With hybrid DFT (HSE06), we obtain for AsPO5 (P2_12_12_1) a calculated Eg of 4.7 eV.
With DFT (r2SCAN), we obtain for TaAs (I41md) a modulus of rigidity (G) of 104 GPa and an elastic modulus (E) of 264 GPa.
Calculations on RbLaSe4 (P4/nbm) with DFT (r2SCAN) yield a BTE-calculated LTC along the a axis at room temperature using r2SCAN of 1.67 W/m·K, a lattice thermal conductivity along the b axis at room temperature (BTE, r2SCAN) of 1.67 W/m·K, a r2SCAN BTE lattice thermal conductivity along c at room temperature of 0.66 W/m·K, a cutoff MFP giving half of the total lattice thermal conductivity at room temperature by the BTE with the r2SCAN meta-GGA of 15.7 nm, a r2SCAN-BTE orientationally averaged lattice thermal conductivity at room temperature in the isotopically pure limit of 1.34 W/m·K and a 4-phonon to total scattering rate ratio for heat-carrying modes (phonon BTE, r2SCAN, 300 K) of 9.5 %.
Calculations on BaCd2O3 (Immm) with hybrid DFT (HSE06) yield a calculated smallest direct gap of 2.28 eV, a calculated Eg^SOC of 1.58 eV, a volumetric mass density of 7.09 g/cm3 and an energy relative to the most stable decomposition products of 17 meV/atom.
Calculations on AlGe2Bi (I-42d) with r2SCAN+rVV10 yield a volumetric mass density of 5.74 g/cm3, an energy relative to the most stable decomposition products of 131 meV/atom, a cohesive energy Ec of 3.47 eV/atom and a total DOS at the Fermi energy of 0.03 per eV per atom.
With G0W0 with spin-orbit coupling, we obtain for Mg2InAsN4 (Pmn21) a calculated Eg of 3.3 eV.
Calculations on VAl2 (I4_1/amd) with r2SCAN, with independent particles yield an extinction coefficient k of the film at 248 nm of 2.48 and a film RI at 248 nm of 2.89.
Calculations on Sr3IrN3 (P6_3/m) with DFT (r2SCAN) yield a bulk elastic modulus of 74 GPa.
With hybrid DFT (HSE06), we obtain for vaterite-type erbium orthoborate (C2/c) (remark: 4f levels left out) a calculated Eg of 7.4 eV.
Calculations on the (10-13) face of Ge3TeSe2 (P3m1) with r2SCAN+rVV10 yield a specific surface energy of 0.4 J m⁻².
Calculations on Ra3MoO6 (Fm-3m) with DD-r2SCANH with spin-orbit coupling yield a smallest vertical gap relative to the band gap Eg, both from DD-r2SCANH of 0.06 eV.
With hybrid DFT (HSE06), we obtain for Be2PN3 (Cmc21) a calculated Eg of 6.3 eV.
Calculations on Mg2MnAsO6 (P1) with r2SCAN+U yield a maximum magnetic moment on an individual atom of 3.32 Bohr magnetons, a saturation magnetic polarisation Js of 0.00 T and a magnetic energy difference ΔE = E_other − EFM (lowest-energy other order) of -6 meV per magnetic atom.
Calculations on AgBi3O6 (P2/m) with HSEsol (remark: without LO-TO splitting) yield a highest phonon wavenumber at q = 0 (without LO–TO splitting) of 610 cm-1.
Calculations on Y5MgIn3 (P6_3/mcm) with DFT (r2SCAN) yield a ΔEf of -0.5 eV/atom.
Calculations on tetragonal tungsten disilicide with G0W0@r2SCAN yield a hot-electron lifetime at 2 eV (G0W0) of 26.1 fs, a G₀W₀ IMFP for 2 eV electrons of 17.1 nm, a G₀W₀ IMFP for 5 eV electrons of 4.2 nm, a τh at 2 eV (G₀W₀) of 23.8 fs and an inelastic scattering length of holes at 2 eV in the G0W0 approximation of 12.3 nm.